DFT results

With rev-vdW-DF2, we obtain for MoI4 adsorbed on NH-precovered Mo(110) with 10.7 NH per nm² (simulation cell of 1.12 nm² in the surface plane) (remark: this method missed its lab check on clean surfaces; the layer rearranges into a higher form than its reference, and a lower one may exist) an adsorption energy (negative if bound) of -2.91 eV.
With r2SCAN+rVV10//rev-vdW-DF2, we obtain for Ir(acac)(CO)2/Ir(100) (acac: acetylacetonate) (remark: the same calculation in rev-vdW-DF2 missed its lab check) an adsorption energy (negative if bound) of -4.10 eV and a formation energy (against Ir(s), CH4(g), H2O(g) and H2(g)) of 6.91 eV.
With rev-vdW-DF2, we obtain for Si2H6 adsorbed on Si-terminated TaSi2(10-12) precovered with 7.9 CH3O per nm² (1.53 nm² cell) (remark: this method missed its lab check on clean surfaces; the surface itself rearranges; the layer rearranges into a lower form than its reference; an adsorbed state may be short-lived; it may split as it lands; the layer has a lower arrangement that the search missed; the search may have missed a lower arrangement of the layer; may include a further rebuilding of the surface) an adsorption energy (negative if bound) of -0.30 eV.
With optB88-vdW//rev-vdW-DF2, we obtain for SiCl4 on Ni/Si-terminated NiSi(111) with 1.7 preadsorbed CH2CHCH2 per nm² (simulation cell of 1.16 nm² in the surface plane) (remark: the same calculation in rev-vdW-DF2 missed its lab check on clean surfaces) an adsorption energy (negative if bound) of -0.60 eV and a change in adsorption energy from the clean surface (positive if weaker) of -0.08 eV.